Computed values

Within r²SCAN, Ta5GaSn2 (I4/mcm) is found to have a formation energy of -0.14 eV per atom.
The (331) surface of PtPb2 (Fm-3m) was studied in r²SCAN, where its surface energy equals 0.49 J/m².
Within r²SCAN+rVV10, Ba2Rh3Sn (R-3m) is found to have a volume of 21.7 Å³ per atom.
Within r²SCAN, GaAlN2 (#156) (temperature: 300, carriers: electrons, doping: 19) is found to have a mobility of electrons at 300 K by AMSET along the second-best axis of 1121 cm²/(V s), a share of polar phonons in the pure crystal's scattering of electrons at 300 K of 68 %, a rate at which polar phonons scatter electrons in the pure crystal at 300 K of 4.3 per ps, a mobility with 10¹⁹ electrons per cm³ at 300 K by AMSET of 238 cm²/(V s), a conductivity with 10¹⁹ electrons per cm³ at 300 K by AMSET of 382 S/cm and a peak power factor with electrons at 300 K by AMSET along the best axis of 6.9 μW/(cm K²).
In5P3S3 (#25) was studied in phonons at Γ and the response to a field (r²SCAN), where its static permittivity, as AMSET was given it equals 11.6 and its polar phonon's effective energy equals 25 meV.
Within Eliashberg theory (on r²SCAN's linear response, with PBEsol's spin-orbit correction), Hf3Si2 (#127) is found to have a product of λ and the phonons' mean square energy in r2SCAN, with any correction for spin-orbit coupling of 225 meV² and a logarithmic mean energy of the phonons that couple in r2SCAN, with any correction for spin-orbit coupling of 17.6 meV.
Within r²SCAN's bands fitted to HSE06's (with spin-orbit coupling), MgZnTeSe (#156) (temperature: 900, bands: hse06, carriers: electrons, doping: 19) is found to have a band gap of the bands used, in HSE06 with spin-orbit coupling of 2.25 eV.
Within HSE06, on the structure from r²SCAN, of the electrons alone, at long wavelengths, CaLaCrTiO6 (Pc) is found to have a birefringence of 0.009 and a refractive index of 2.228.
The (11-22) surface of LaMnSbO6 (P312) was studied in r²SCAN, where its surface energy equals 1.21 J/m².
Within Boltzmann equation in r²SCAN, stannite-type silver zinc tin sulfide is found to have a share of the lattice thermal conductivity that is tunnelling between modes at 300 K by the Boltzmann equation in r2SCAN of 9.33 %, a ratio of the best direction's lattice thermal conductivity to the worst's at 300 K by the Boltzmann equation in r2SCAN of 1.82, a lattice thermal conductivity in its worst direction at 300 K by the Boltzmann equation in r2SCAN of 0.87 W/(m K), a mean width of the phonons, as a share of their frequency, at 300 K by the Boltzmann equation in r2SCAN of 4.04 %, a mean lattice thermal conductivity at 300 K by the Boltzmann equation in r2SCAN of 1.35 W/(m K) and a mean lattice thermal conductivity in r2SCAN at 300 K in grains of 20 nm of 0.863 W/(m K).
As measured, MgGa2O4 (spinel, Fd-3m) has a refractive index of 2 (single crystal, at 300 nm, ellipsometry). ordered inverse spinel magnesium gallate (#91) was studied in r²SCAN, of the electrons alone, at long wavelengths, where its birefringence equals 0.001 and its refractive index equals 1.888.
The (1 3 0) surface plane of LaIrIn2 (#63) was studied in r²SCAN, where its work function equals 3.79 eV.
Within r²SCAN+rVV10, the (11-20) surface plane of Bi2SiSe4 (#160) is found to have a surface energy of 0.49 J/m².
Bi5S7 (#12) was studied in r²SCAN, from the optical spectrum, where its plasma energy of the free electrons equals 2.60 eV.
Within r²SCAN, the (11-23) surface plane of BaLaMgRuO6 (#146) (remark: may be polar) is found to have a surface energy of 1.34 J/m².
The (1 1 0) surface plane of NdRhCu (#74) was studied in r²SCAN (remark: perhaps lowered by a distortion), where its surface energy equals 1.29 J/m².
ScNbPd2Sn2 (#160) was studied in HSE, where its calculated least direct gap equals 1.44 eV.
AgAu7 (#225) was studied in r²SCAN, where its formation energy equals -0.03 eV per atom.
Li2Cr2O7 (C2/c) was studied in HSE, where its calculated least direct gap equals 3.90 eV.
Within r²SCAN, LuNiSn4 (Cmmm) is found to have a volume of 22.6 Å³ per atom.
Al4GeSb2Te (I-42m) was studied in HSE06+D3, where its calculated least direct gap equals 1.55 eV, its calculated band gap with spin-orbit coupling equals 1.35 eV, its density equals 4.25 g/cm³ and its energy above competing phases equals 18 meV/atom.
The (1 1 0) surface plane of SmPtSi (#109) was studied in r²SCAN, where its work function equals 3.83 eV.
Within strained cells' stresses (r²SCAN+rVV10), ZnSc2Se4 (Fd-3m) is found to have a longitudinal modulus, as AMSET was given it of 110 GPa.
Within r²SCAN, Zr9TiIn2 (#123) is found to have a formation energy of -0.17 eV per atom.
SrCaPrSbO6 (#2) was studied in r²SCAN, where its formation energy equals -2.82 eV per atom.
Mg6TeS5 (#12) was studied in HSE, where its formation energy equals -1.44 eV per atom.
zirconium phosphate sulfate (#7) was studied in r²SCAN+rVV10, where its formation energy equals -2.73 eV per atom.
NiZnAl4 (#141) was studied in r²SCAN, where its magnetic moment equals 0.00 μB per atom.
Within HSE, monoclinic dinitrogen tetroxide is found to have a calculated least direct gap of 4.25 eV.
Within PBEsol, with the gap widened to HSE06's, beta-gallium(III) selenide (#9) is found to have an electronic permittivity with the gap widened to HSE06's of 6.8 and a static permittivity with the gap widened to HSE06's of 10.6.
Within r²SCAN+rVV10, C10N2SeF6 (#4) is found to have a bulk modulus of 17 GPa.
Y2MnSi2 (C2/m) was studied in r²SCAN, where its shear modulus equals 70 GPa and its Young's modulus equals 167 GPa.